DFT results

I1 stacking fault on (0 0 0 1) with displacement vector 1/6[2 0 -2 3] in hcp Ru by LAK + Landauer transport (remark: the same calculation in r2SCAN missed its lab check) -> RA product 0.207 fΩ m², average electron reflection coefficient 25.8 %, Landauer–Büttiker conductance per unit area 1.247 ×10¹⁵ S/m²
Σ29 (520)[001] symmetric tilt grain boundary in fcc Au by PBEsol with spin–orbit coupling + Landauer transport (remark: the same calculation in r2SCAN missed its lab check) -> RA product 0.313 fΩ m², average electron reflection coefficient 21.8 %, Landauer–Büttiker conductance per unit area 0.6967 ×10¹⁵ S/m²
the fcc Cu(111) / C40 VSi2(0001) junction, listed from the bottom up, matched at 3:1 surface cells, strained by up to 1.7%, close-packed rows parallel by r2SCAN + Landauer transport (remark: this method missed its lab check on sharp joins of pure metals; an idealized interface; its magnetic state is unsure) -> RA product 3.54 fΩ m², ⟨R⟩ for electrons impinging from the bottom Cu lead 82.8 %, mean reflection probability, electrons incident from upper VSi₂ 53.6 %, Landauer–Büttiker conductance per unit area 0.1924 ×10¹⁵ S/m²
D023 Al3Zr(114) / 7.7 O atoms per nm² / D023 Al3Zr(114) junction, from bottom to top, no twist between close-packed directions, aligned leads by PBEsol + Landauer transport (remark: the same calculation in r2SCAN missed its lab check on sharp joins of pure metals; an idealized interface) -> RA product 2.55 fΩ m², average electron reflection coefficient 49.6 %, Landauer–Büttiker conductance per unit area 0.1948 ×10¹⁵ S/m²
the (0001) twin boundary in WC-type MoP by r2SCAN + Landauer transport (remark: this method missed its lab check on pure metals' clean boundaries) -> RA product 0.179 fΩ m², average electron reflection coefficient 11.7 %, Landauer–Büttiker conductance per unit area 0.6536 ×10¹⁵ S/m²
fcc Al Σ9[11̄0](771)/(5̄5̄7) ATGB by PBEsol + Landauer transport (remark: the same calculation in r2SCAN missed its lab check) -> RA product 0.385 fΩ m², mean probability of electron backscattering into the (771) grain for incidence from that grain 35.5 %, mean probability of electron backscattering into the (5̄5̄7) grain for incidence from that grain 36.6 %, Landauer–Büttiker conductance per unit area 0.9367 ×10¹⁵ S/m²
(201) twin in C54-TiSi₂, axes chosen with a < b < c by LAK + Landauer transport (remark: the same calculation in r2SCAN missed its lab check on pure metals' clean boundaries) -> RA product 2.26 fΩ m², average electron reflection coefficient 60.0 %, Landauer–Büttiker conductance per unit area 0.2659 ×10¹⁵ S/m²
Σ13 (431)[-111] symmetric tilt grain boundary in bcc Mo by r2SCAN + Landauer transport (remark: this method missed its lab check; may not be converged) -> RA product 0.805 fΩ m², average electron reflection coefficient 48.7 %, Landauer–Büttiker conductance per unit area 0.6055 ×10¹⁵ S/m²
bcc Mo(110) / Y-terminated C15 Al2Y(111) junction, stack order bottom → top, 23:6 coincidence-lattice match, strained by at most 1.5%, twist angle 9° between consecutive crystals' close-packed rows by PBEsol + Landauer transport (remark: the same calculation in r2SCAN missed its lab check on sharp joins of pure metals; an idealized interface) -> RA product 2.10 fΩ m², ⟨R⟩ for electrons impinging from the bottom Mo lead 77.3 %, mean reflection probability, electrons incident from upper Al₂Y 37.1 %, Landauer–Büttiker conductance per unit area 0.2720 ×10¹⁵ S/m²
the Os-rich antiphase boundary on (1 0 0) with displacement vector 1/2[1 -1 1] in CsCl-type OsAl by r2SCAN + Landauer transport (remark: this method missed its lab check on pure metals' clean boundaries) -> RA product 4.29 fΩ m², average electron reflection coefficient 84.4 %, Landauer–Büttiker conductance per unit area 0.1966 ×10¹⁵ S/m²
Σ19 (331)[1-10] symmetric tilt grain boundary in rock-salt TiC by PBEsol + Landauer transport (remark: the same calculation in r2SCAN missed its lab check on pure metals' clean boundaries) -> RA product 14.2 fΩ m², average electron reflection coefficient 82.2 %, Landauer–Büttiker conductance per unit area 0.05772 ×10¹⁵ S/m²
the asymmetric 38.8° grain boundary (-8 -11 10)/(16 -5 -2) (Σ95) in L12 Al3Sc by PBEsol + Landauer transport (remark: the same calculation in r2SCAN missed its lab check on pure metals' clean boundaries) -> RA product 1.90 fΩ m², mean probability of electron backscattering into the (8̄ 1̄1 10) grain for incidence from that grain 50.5 %, mean probability of electron backscattering into the (16 5̄ 2̄) grain for incidence from that grain 53.0 %, Landauer–Büttiker conductance per unit area 0.2728 ×10¹⁵ S/m²
Σ99 (7 7 10)[1-10] symmetric tilt grain boundary in bcc W by r2SCAN + Landauer transport (remark: this method missed its lab check; may not be converged) -> RA product 1.24 fΩ m², average electron reflection coefficient 51.1 %, Landauer–Büttiker conductance per unit area 0.4111 ×10¹⁵ S/m²
bcc Mo(110) / bcc W(110) junction, mean of 3 small samples, listed from the bottom up, strained by up to 0.3%, close-packed rows parallel, with about 25% of the atoms exchanged at random between the two interfacial planes by r2SCAN + Landauer transport (remark: this method missed its lab check on sharp joins of pure metals; the mixing is imposed, and needn't be stable) -> RA product 0.284 fΩ m²
Σ11 (995)/(-3 -3 13)[1-10] asymmetric tilt grain boundary in fcc Rh by LAK + Landauer transport (remark: the same calculation in r2SCAN missed its lab check; a lower structure may exist; may depend on the cell's size) -> RA product 0.336 fΩ m², mean probability of electron backscattering into the (995) grain for incidence from that grain 42.5 %, mean probability of electron backscattering into the (3̄ 3̄ 13) grain for incidence from that grain 45.4 %, Landauer–Büttiker conductance per unit area 1.307 ×10¹⁵ S/m²
the fcc Ir(111) / C11b MoSi2(110) junction, listed from the bottom up, matched at 3:1 surface cells, strained by up to 2.2%, close-packed rows parallel by r2SCAN + Landauer transport (remark: this method missed its lab check on sharp joins of pure metals; an idealized interface; sensitive to the cell, as the crystal has few channels) -> RA product 13.2 fΩ m², ⟨R⟩ for electrons impinging from the bottom Ir lead 97.1 %, mean reflection probability, electrons incident from upper MoSi₂ 51.5 %, Landauer–Büttiker conductance per unit area 0.05612 ×10¹⁵ S/m²
Σ67 (972)[-111] symmetric tilt grain boundary in fcc Ir by PBEsol + Landauer transport (remark: the same calculation in r2SCAN missed its lab check) -> RA product 0.475 fΩ m², average electron reflection coefficient 49.1 %, Landauer–Büttiker conductance per unit area 1.033 ×10¹⁵ S/m²
hcp Ru(0001) / 7 atomic planes of N-terminated rock-salt TiN(111) / bcc Mo(110) junction, bottom-up layer order, 15:12:14 surface meshes in the common cell, largest strain 3.8%, in-plane misorientation of close-packed rows 19° between layers 1 and 2 and 0° between layers 2 and 3 by r2SCAN + Landauer transport (remark: this method missed its lab check on sharp joins of pure metals; an idealized interface) -> RA product 2.67 fΩ m², ⟨R⟩ for electrons impinging from the bottom Ru lead 82.4 %, mean electron reflection probability for incidence from the upper Mo 75.4 %, Landauer–Büttiker conductance per unit area 0.2955 ×10¹⁵ S/m²
Lu-rich antiphase boundary on (1 0 1) with displacement vector 1/2[1 -1 0] in L12 Al3Lu by PBEsol + Landauer transport (remark: the same calculation in r2SCAN missed its lab check on pure metals' clean boundaries) -> RA product 1.44 fΩ m², average electron reflection coefficient 46.4 %, Landauer–Büttiker conductance per unit area 0.3220 ×10¹⁵ S/m²
C11b WSi₂(110) homojunction with an interfacial oxygen coverage of 15.5 atoms/nm², written bottom/top, parallel close-packed rows by LAK + Landauer transport (remark: the same calculation in r2SCAN missed its lab check on sharp joins of pure metals; an idealized interface; sensitive to the cell, as the crystal has few channels; a lower structure may exist) -> RA product 98.5 fΩ m², average electron reflection coefficient 92.5 %, Landauer–Büttiker conductance per unit area 0.009392 ×10¹⁵ S/m²
fcc-Al(111)/CsCl-structured IrAl(110) heterointerface, lowest layer listed first, 13 and 7 surface cells matched, strain within 1.1%, close-packed rows parallel by PBEsol + Landauer transport (remark: the same calculation in r2SCAN missed its lab check on sharp joins of pure metals; an idealized interface) -> RA product 3.24 fΩ m², ⟨R⟩ for electrons impinging from the bottom Al lead 87.0 %, mean reflection probability, electrons incident from upper IrAl 38.0 %, Landauer–Büttiker conductance per unit area 0.1930 ×10¹⁵ S/m²
hcp Ru(0001) / ~10 Å melt-quenched Ta₂N / hcp Ru(0001) junction, 3 small samples computed, value for the lowest in energy, bottom layer written first and top layer last, close-packed atomic rows parallel by PBEsol + Landauer transport (remark: the same calculation in r2SCAN missed its lab check on sharp joins of pure metals; a learned potential made the glass; the film is partly ordered) -> RA product 3.10 fΩ m², average electron reflection coefficient 83.9 %, Landauer–Büttiker conductance per unit area 0.2710 ×10¹⁵ S/m²
the fcc Cu(001) / fcc Ir(001) junction, listed from the bottom up, coherent, strained by up to 3.8%, close-packed rows parallel by PBEsol + Landauer transport (remark: the same calculation in r2SCAN missed its lab check; an idealized interface) -> RA product 0.638 fΩ m², ⟨R⟩ for electrons impinging from the bottom Cu lead 30.9 %, mean electron reflection probability for incidence from the upper Ir 65.8 %, Landauer–Büttiker conductance per unit area 0.7569 ×10¹⁵ S/m²
W-terminated WC-type WC(0001) / bcc W(110) junction, lowest layer listed first, 14 and 15 surface cells matched, strain within 1.4%, close-packed rows parallel by LAK + Landauer transport (remark: the same calculation in r2SCAN missed its lab check on sharp joins of pure metals; an idealized interface; sensitive to the cell, as the crystal has few channels) -> RA product 7.98 fΩ m², average reflected fraction of electrons incident from the lower WC crystal 50.9 %, mean electron reflection probability for incidence from the upper W 87.9 %, Landauer–Büttiker conductance per unit area 0.08699 ×10¹⁵ S/m²